DFT results

When the W$_{2}$MoCo$_{3}$ (110) surface (space group Pmm2) (4.3 Å thick layer) is calculated with DFT (r2SCAN), the work function is 4.75 eV.